wurtzite CdS [P63mc], at 2 GPa
functional: PET-OMat-S (machine-learned potential)
mean lattice thermal conductivity at 300 K: 13.09 W/(m K)
lattice thermal conductivity across the c axis at 300 K: 12.39 W/(m K)
lattice thermal conductivity along the c axis at 300 K: 14.47 W/(m K)
mean lattice thermal conductivity at 300 K with a single isotope of each element: 13.76 W/(m K)
expt.: CdS (P63mc) at ambient pressure: thermal conductivity = 0.16 W/(cm K) (283 K), thermal conductivity = 20 W/(m K) (along c, 300 K); CdS (greenockite, P63mc) at ambient pressure: thermal conductivity = 14 W/(m K) (in the basal plane)

CdZnS2 [P63mc]
functional: PET-OMat-S (machine-learned potential)
mean lattice thermal conductivity at 300 K: 8.998 W/(m K)
lattice thermal conductivity across the c axis at 300 K: 8.812 W/(m K)
lattice thermal conductivity along the c axis at 300 K: 9.369 W/(m K)
mean lattice thermal conductivity at 300 K with a single isotope of each element: 9.399 W/(m K)